compound & space group & case & theory & ρλ along the c-axis [10⁻¹⁶ Ω m²] \\
\hline
Hf3N2 & R-3m, no. 166 & with the lattice vectors of Ti3N2 & PBEsol & 13.23 \\
Hf2TiN2 & R3m, no. 160 & with the lattice vectors of Hf2ZrN2 & PBEsol & 16.72 \\